Computed values

At the transition-state theory on r²SCAN+rVV10 level, trichloro(cyclopentadienyl)hafnium adsorbed on a full inhibitor layer of acetic acid (bound by AcOH → C2H3O2* + ½ H2; 7.6 per nm²) on bare (0001) face of ruthenium (surface cell area 1.57 nm², p = 10 Pa) (remark: not checked against measurements; with estimated vibrations) shows a log10 of the equilibrium site occupancy (fraction of sites) by the intact molecule at 250 °C, neglecting reactions of -10.4.
At the transition-state theory on rev-vdW-DF2//r²SCAN+rVV10 level, pentakis(dimethylamido)tantalum adsorbed on a full inhibitor layer of (dimethylamino)trimethylsilane (bound by SiMe3(NMe2) + H* → SiC3H9* + C2H7N; 2.8 per nm²), less one molecule per cell, on amorphous SiO2 with 4.1×10¹⁴ OH/cm² (surface cell area 1.45 nm², p = 10 Pa) (remark: not checked against measurements; one patch of a glass that a learned potential made; the slab has a lower form; with estimated vibrations) shows a log10 of the equilibrium site occupancy (fraction of sites) by the intact molecule at 250 °C, neglecting reactions of -10.8.
At the transition-state theory on optB88-vdW//r²SCAN+rVV10 level, bis(tert-butylimido)bis(dimethylamido)molybdenum adsorbed on a full inhibitor layer of 3-hexyne (bound by hexyne → C6H9* + ½ H2; 3.4 per nm²), less one molecule per cell, on bare (110) face of tungsten (surface cell area 1.48 nm², p = 10 Pa) (remark: not checked against measurements; with estimated vibrations) shows a log10 of the equilibrium site occupancy (fraction of sites) by the intact molecule at 250 °C, neglecting reactions of -5.6.
At the transition-state theory on r²SCAN+rVV10 level, bis(cyclopentadienyl)ruthenium adsorbed on a full inhibitor layer of acetylacetone (enol) (bound by Hacac + NH2* → C5H7O2* + NH3; 3.4 per nm²) on amorphous Si3N4 with surface densities of 4.3 NH2 and 4.3 NH per nm² (surface cell area 1.16 nm², p = 10 Pa) (remark: not checked against measurements; one patch of a glass that a learned potential made; the slab has a lower form; with estimated vibrations) shows a log10 of the equilibrium site occupancy (fraction of sites) by the intact molecule at 250 °C, neglecting reactions of -7.1.